Simulation summary

According to r²SCAN, La3Si5 in Cmcm has a formation enthalpy of -0.70 eV/atom.

At the r²SCAN level, hexagonal Sc4CuC2Sb in P-6m2 shows a formation enthalpy of -0.60 eV/atom.

According to r²SCAN + SOC, triclinic C19H14N2 in P-1 has a r2SCAN+SOC band gap of 2.77 eV.

At the r²SCAN level, tetragonal LaIr4Zn8 in I4/mmm shows an ε″ (interband, 0.5 eV) of 96, an ε″ (interband, 0.75 eV) of 70, an ε″ (interband, 1 eV) of 37, an ε″ (interband, 1.25 eV) of 21, an ε″ (interband, 1.5 eV) of 15 and an ε″ (interband, 2 eV) of 8.6.